First-principles data

Calculations on cubic hafnium nitride (100)/hexagonal tungsten diselenide (0001) with r2SCAN+rVV10 (remark: this method failed a lab check: work of separation) yield a work of separation of 0.87 J/m².
With r2SCAN+rVV10, we obtain for cubic trivanadium silicide (111)/hexagonal tungsten diselenide (0001) (remark: this method failed a lab check: work of separation) a work of separation of 1.16 J/m².